Computed values

Task: estimate the DFT-HSE06 result for Al on Si's site near the interface of SiO2 on the polar faces of 4H-SiC (5.9 Å into the 4H-SiC from interface 1, the Si face, (0001), of 4H-SiC against SiO2, at a site bonded to 4 C) (remark: one site in one model; this method missed its lab check).
Answer: transition level above valence band of 4H-SiC (0/-1) 0.55 eV, transition level below conduction band of 4H-SiC (0/-1) 2.58 eV, transition level above valence band of amorphous SiO2 (0/-1) 2.64 eV and transition level below conduction band of amorphous SiO2 (0/-1) 4.83 eV